Calculated properties

## (11-20)-oriented Zn2YbAs2 surface (P-3m1), 4.1 Å film
r2SCAN+SOC results
electron affinity (EA): 3.10 eV

## (010)-oriented ordered Cd0.25Zn0.75Te surface (Cm), 10.9 Å film
AM05 results
electron affinity (EA): 3.41 eV

## (110)-oriented Mg3BN3 surface (P4/mmm), 8.7 Å film
DFT (r2SCAN) results
electron affinity (EA): 2.94 eV

## (101)-oriented Cu2BeI4 surface (I-42m), 21.0 Å film
DFT (PBEsol) results
electron affinity (EA): 2.74 eV

## (010)-oriented TiPbO3 surface (C2/m), 3.8 Å film
DFT (r2SCAN) results
electron affinity (EA): 2.45 eV

## (11-20)-oriented In5NP3As surface (R3m), 6.1 Å film
hybrid DFT (HSE06) results
electron affinity (EA): 4.14 eV

## (100)-oriented ordered Mg0.25Zn0.75O surface (I4/mmm), 4.3 Å film
DFT (PBEsol) results
electron affinity (EA): 3.83 eV

## GeP (R-3m), 2D sheet, 4 layers
HSE06+D3(BJ) results
electron affinity (EA): 4.57 eV

## Cd4S3Te (Cm), (010) surface, 10.6 Å film
DFT-LDA results
electron affinity (EA): 4.57 eV

## ordered MoS0.5Te1.5, 2D sheet
DFT (PBEsol) results
remark: doubtful
electron affinity (EA): 4.12 eV

## (010)-oriented ordered Sc0.6In0.2Ga0.2N surface (Imm2), 4.5 Å film
MS0 results
electron affinity (EA): 2.55 eV

## ThOPo (P4/nmm), 2D sheet, 2 layers
optPBE-vdW results
electron affinity (EA): 4.51 eV

## (100)-oriented stannite-type HgCu2SiTe4 surface, 9.1 Å film
DFT (r2SCAN) results
electron affinity (EA): 4.84 eV

## (010)-oriented CdRb2SbH surface (P21/m), 9.4 Å film
DFT (r2SCAN) results
electron affinity (EA): 1.58 eV

## Mg2ZnO3 (P4/nmm), (001) surface, 12.7 Å film
DFT (r2SCAN) results
electron affinity (EA): 2.98 eV

## TiS2 (P63mc), 2D sheet, 2 layers
r2SCAN+D3(BJ) results
remark: doubtful
electron affinity (EA): 5.86 eV

## (11-20)-oriented CdKSbCl6 surface (P312), 3.4 Å film
N12-SX results
electron affinity (EA): 3.88 eV

## (010)-oriented InAgMg2S4 surface (Cm), 4.1 Å film
hybrid DFT (HSE06) results
electron affinity (EA): 3.43 eV

## ZrS2, Se substituting for S in a sheet, 5.56% Se
optB86b-vdW results
electron affinity (EA): 5.35 eV

## (001)-oriented TlAt surface (Fm-3m), 3.5 Å film
DFT-LDA results
electron affinity (EA): 3.31 eV

## TiGeTe4, neutral tellurium antisite on the titanium site in a sheet, 36-atom cell
DFT (PBEsol) results
remark: doubtful
electron affinity (EA): 4.04 eV

## orthorhombic Sb2Se3, 2D sheet, 2 layers
r2SCAN+D4 results
electron affinity (EA): 4.23 eV
measured: Sb2Se3 (Pnma): electron affinity = 4.15 eV

## GeSb2Te4 (Pbam), 2D sheet, 1 layer
r2SCAN+rVV10 results
electron affinity (EA): 3.81 eV

## (10-11)-oriented RaAs2O6 surface (P-31m), 10.4 Å film
DFT (PBEsol) results
remark: doubtful: the cell isn't fully relaxed
electron affinity (EA): 3.78 eV

## (001)-oriented GaLiSi2O6 clinopyroxene surface (C2/c), 9.9 Å film
HISS results
electron affinity (EA): 3.02 eV

## ordered GaTe0.5S0.5 (C2/m), 2D sheet, 1 layer
MGGAC results
electron affinity (EA): 3.89 eV

## (11-20)-oriented SnPb4SeTe4 surface (R-3m), 4.5 Å film
DFT (PBEsol) results
electron affinity (EA): 3.64 eV

## GdMnO3 (Pnma), (001) surface, 10.6 Å film
hybrid DFT (HSE06) results
remark: not the ground state
electron affinity (EA): 3.63 eV

## PbO (Pnma), 2D sheet, 2 layers
r2SCAN+rVV10 results
electron affinity (EA): 2.46 eV

## LaH2I (P-3m1), 2D sheet, 2 layers
MS-PBEl results
electron affinity (EA): 3.56 eV

## (11-20)-oriented Ag2CaS2 surface (P-3m1), 4.1 Å film
DFT (r2SCAN) results
electron affinity (EA): 3.29 eV

## (100)-oriented ordered InP0.25As0.75 surface (Pmn21), 10.7 Å film
hybrid DFT (HSE06) results
electron affinity (EA): 3.94 eV